DFT results

Within r2SCAN, PdPtGaAl in P21 is found to have a ΔHf of -0.87 eV/atom.

Within r2SCAN+U, Sr7CrTa4V4O24 in P-42m is found to have a cell volume per atom of 12.3 Å^3/atom.

Ca2AgZn3As4 in P-3m1 was studied in r2SCAN, where its calculated energy gap equals 0.00 eV.

Within r2SCAN, CsSc2ThAsTe3 in R3m is found to have an incompressibility of 48 GPa.

Within r2SCAN, CdSb2O6 in P42/mnm is found to have a shear modulus μ of 78 GPa and a Young's modulus of elasticity of 206 GPa.

Within r2SCAN, Na2BiNbO6 in R3 is found to have a calculated density of 5.94 g/cm³ and a cohesive energy of 4.76 eV/atom.

Within r2SCAN+rVV10, the (103) Zn4Sb2Te3 surface in I41/amd is found to have an E_vac − EF of 4.95 eV.

CoNiBeSi in P4mm was studied in r2SCAN, where its net magnetization equals 0.17 Bohr magnetons per atom.

Tb2CdTe4 in Fd-3m was studied in r2SCAN+rVV10, where its cell volume per atom equals 35.2 Å^3/atom.

Within r2SCAN, Zr4TiC2N3 in C2/m is found to have a calculated energy gap of 0.00 eV.

AcZrO2N in Pnma was studied in r2SCAN, where its Eb (hydrogenic donor) equals 0.84 meV, its donor Bohr radius equals 79.2 Å and its effective static dielectric constant seen by a point charge equals 109.2.

Within r2SCAN+rVV10, the (104) NaSr4GaAs2Te3 surface in C2/c is found to have a surface energy per unit area of 0.47 J/m².